First-principles data

silanol-terminated SiO2 (α-cristobalite, (101) face) with 4.9 single ≡Si–OH sites per nm², C atom (in C6H18HfN3; bonded to 3 H and C; one of 2 alike) of the adsorbed product of the step O-Hf(NEtMe)3* + NH3 → O-Hf(NH2)(NEtMe)2* + HNEtMe (earlier: Hf(NEtMe)4 binds at O-H and loses NEtMe as HNEtMe), surface coverage 0.61 nm⁻² / PBEsol ΔSCF on r2SCAN+rVV10 geometries (remark: its lab check passed, but had no case like this; the product may have lower forms) / C 1s XPS binding energy referred to the vacuum level of the surface before adsorption and calibrated to a single measured peak: 289.76 eV
amorphous In-Ga-O with In:Ga = 1:1, O atom (bonded to 4 In; 2.68 Å from the defect) at an O vacancy holding one H (charge +1; as H on metal; the missing O was bonded to 1 In and 2 Ga; nearest metals Ga at 1.8 Å, In at 2.0 Å, Ga at 2.7 Å, Ga at 3.0 Å and In at 3.2 Å) / LAK on r2SCAN geometries (remark: such values missed their lab check; a learned potential made the glass) / electric quadrupole coupling constant C_Q of the O-17 nucleus: 1.79 MHz
gaseous Zn(allyl)Cl, name: (allyl)chlorozinc / binary-encounter-Bethe (BEB) theory on Hartree-Fock orbitals with an ωB97M-V threshold (remark: not checked against measurements) / peak electron-impact TICS: 13.0 Å² / incident electron energy at maximum ionization cross section: 75 eV
Rh (Fm-3m, No. 225), Va_Rh / r2SCAN + dilute-defect thermodynamics with r2SCAN vibrations (remark: this method missed its lab check on diffusion in compounds, but not in pure metals) / log10 ceq (per lattice site) at 400 °C: -12.5
the reaction Ni(dmap)* → Ni(CH3N(CH3)CH2C(CH3)O)* + H* on Ni/Si-terminated NiSi(010) (axes b < a < c), dmap: 1-dimethylamino-2-propoxide / RPBE//rev-vdW-DF2 (remark: the barrier may be too low, as DFT didn't follow the whole path) / activation energy (Ea) relative to the adsorbed reactant state: 1.59 eV
amorphous Ga2O3, O atom (bonded to 3 Ga; 2.73 Å from the defect) at interstitial H (charge +1; as a hydroxyl; nearest metals Ga at 2.3 Å, Ga at 2.4 Å, Ga at 2.4 Å, Ga at 2.8 Å and Ga at 3.0 Å) / r2SCAN meta-GGA (remark: not checked against measurements; a learned potential made the glass; without the cell's charged background, about 0.2 eV higher per unit of positive charge; with the core hole its sign may differ) / O 1s XPS binding energy shift (initial-state approximation) referenced to the mean of all O sites in the defect-free film: -0.47 eV / initial-state oxygen 1s core-electron binding energy minus that of the same atom without the defect: 0.12 eV
2H-MoSe2 (P63/mmc), Ga on Mo's site / r2SCAN+rVV10 with HSE06 band edges (remark: a charge may not be stable; this method missed its lab check) / (3-/2-) defect level above the top of the valence band: 1.35 eV / (3-/2-) defect level below the bottom of the conduction band: 0.04 eV
amorphous HfO2 surface with an OH density of 6.7 nm⁻², reaction Hf(NEtMe)4 → HfC12H32N4(H)* (in which the surface's O-H bond parts, with what it took from the surface in brackets; Hf(NEtMe)4 = tetrakis(ethylmethylamido)hafnium) at a full inhibitor layer of aniline (bound by aniline + OH* → C6H6N* + H2O; 4.2 per nm²), less one molecule per cell,, 1.19 nm² of surface per supercell / r2SCAN+rVV10 (remark: not checked against measurements; crowded by its periodic images; one patch of a glass that a learned potential made) / reaction barrier from the adsorbed state: 0.17 eV
gas-phase reaction Si(OCH3)3(CH2CH2CH3) + Si(OH)(CH3)(OSiH3)2 → Si(CH3)(OSiH3)2(OSi(OCH3)2(CH2CH2CH3)) + CH3OH, second reactant: a molecular model of a silanol beside a methyl; surface modeled: a low-k organosilicate / PBE0-D3(BJ)//ωB97X-D3(BJ) (remark: not checked against measurements) / activation enthalpy ΔH‡ at 298 K for the singlet pathway from isolated reactants: 48.1 kJ mol⁻¹
C dangling bond (backed by three Si) near the interface of nitrided SiO2 on 4H-SiC(11-20), 0.8 Å deep in the 4H-SiC, measured from interface 2 / r2SCAN meta-GGA (remark: one site in one model; shallow levels aren't counted) / stable charge state at the VBM of 4H-SiC: 0.00 e / stable charge q for a Fermi energy at the 4H-SiC conduction-band edge: -1 e
freestanding anatase-phase (I41/amd) TiO2 nanosheet with (110) faces and 6 cation layers, pristine surface / one-shot HSE06 on r2SCAN+rVV10 orbitals and geometries (remark: not checked against measurements; the k-mesh can miss a band edge) / VBM depth below the mean vacuum level of the two faces: 8.08 eV
HfSiO4 (I41/amd), F on O's site, charge +1, Cs symmetry, local vibrational mode: the only one, mainly a stretch of Si-F, in a phonon gap / RPBE at r2SCAN's lattice (remark: its lab check passed, but had no case like this; may lie within the host's longitudinal optical band) / harmonic frequency ω: 691 cm-1
pair of neutral Cr and Xe atoms in vacuum, lowest electronic state found, classical scattering, repulsive part of the potential, vs. center-of-mass energy / scalar-relativistic r2SCAN (remark: not checked against measurements) / elastic momentum-transfer cross section Qm at 100 eV: 4.77 Å² / elastic momentum-transfer cross section Qm at 300 eV: 2.90 Å² / elastic momentum-transfer cross section Qm at 1000 eV: 1.50 Å² / elastic momentum-transfer cross section Qm at 3000 eV: 0.782 Å²
Si_3≡Si• defect near the interface of the HfO2/SiO2/Si(001) stack, 0.4 Å into the Si from interface 1, the upper (001) face of Si against SiO2, total charge 0, reaction: Si-H → bare Si + H in a nearby bond / r2SCAN meta-GGA (remark: one path at one site in one model; the products have a lower arrangement; the same calculation in HSE06 missed its lab check) / reverse activation energy: 0.66 eV / ΔE_rxn: 1.76 eV
Ge (Fd-3m, No. 227), ordered alloy with Sn substituting for 1 of 8 Ge atoms, Ge7Sn (P-43m), uncharged cell, stretched in the [111] direction with all other strains free to relax / r2SCAN meta-GGA / Cauchy stress at 15% tensile strain: 12.7 GPa / Cauchy stress at 17.5% tensile strain: 12.9 GPa / Cauchy stress at 20% tensile strain: 12.6 GPa
one Ru adatom on free-standing monolayer 1H-MoS2 with a 21.8° pentagon/heptagon tilt grain boundary (S-S bonded) / rev-vdW-DF2 on r2SCAN+rVV10 geometries (remark: not checked against measurements; a trap on the path costs more to leave; assumes that the spin changes freely; leaving the opening costs more) / energy barrier for passing through the monolayer from the landing site: 0.30 eV